rhombohedral Sn<sub>2</sub>TaS<sub>6</sub> (space group R-3, #148), +2.25% shear strain between [11-20] and [0001]
functional: HSE12s
electronic density of states near the Fermi level (within about 0.2 eV): 0.194 states/eV per atom